DFT results

## Ni3CoTe8 (R-3m), (11-20) surface
the study of adsorption in HSE06 (starting from r2SCAN's structures) results
remark: on one of two sides that nearly tie
adsorption energy of Cl by HSE06: -0.03 eV

## tetragonal Cu4 Ti5 (110) surface (I4/mmm)
the study of adsorption in HSE06 (starting from r2SCAN's structures) results
adsorption energy of Cl by HSE06: -2.92 eV